Calculated properties

Formula & Case & Functional & Remark & Result \\
\hline
gas-phase reaction MoO2I2 → MoO2I + I & - & ωB97M(2)//PBE0-D3(BJ) & not checked against measurements & heat of reaction, ΔH, at 298 K 288.6 kJ mol⁻¹ \\
homogeneous gas reaction in which TaCl$_5$ and BH$_3$ swap ligands to yield TaHCl$_4$ and BH$_2$Cl & - & PBE0-D3(BJ)//ωB97X-D3(BJ) & not checked against measurements & reaction enthalpy ΔH$_r$ (298 K) 18.5 kJ mol⁻¹ \\
gas-phase reaction SnH3(vinyl) → SnH4 + C2H2 & - & r2SCAN-D4//PBE0-D3(BJ) & not checked against measurements & ΔrH(298 K) 162.0 kJ mol⁻¹ \\
gas-phase ligand exchange Cu(iPr-amd) + SiH3N(CH3)2 → Cu(N(CH3)2) + SiH3N(C(CH3)(NCH(CH3)2))(CH(CH3)2) & iPr-amd: N,N'-diisopropylacetamidinate & PW6B95-D3(BJ)//ωB97X-D3(BJ) & not checked against measurements & reaction enthalpy ΔH$_r$ (298 K) 81.1 kJ mol⁻¹ \\
the gas-phase reaction Co(acac)2 → Co(acac) + acac & acac: acetylacetonate & ωB97M-V//PBE0-D3(BJ) & not checked against measurements & heat of reaction, ΔH, at 298 K 439.8 kJ mol⁻¹ \\
gas-phase protolysis Si(CH3)3(N(CH3)2) + N2H4 → Si(CH3)3(NHNH2) + HN(CH3)2 & - & CCSD(T)//ωB97X-D3(BJ) & - & reaction enthalpy ΔH$_r$ (298 K) -0.9 kJ mol⁻¹ \\
gas-phase reaction cyclo[C(CH2CH3)(SiCl3)CHCHCHCH] → cyclo[C(CHCH3)CHCHCHCH] + SiHCl3 & - & CCSD(T)//PBE0-D3(BJ) & not checked against measurements & heat of reaction, ΔH, at 298 K 117.6 kJ mol⁻¹ \\
gas-phase reaction Sb(NEtMe)3 + H2O → Sb(NEtMe)2(OH) + HNEtMe & - & r2SCAN-D4//PBE0-D3(BJ) & not checked against measurements & ΔrH(298 K) -32.9 kJ mol⁻¹ \\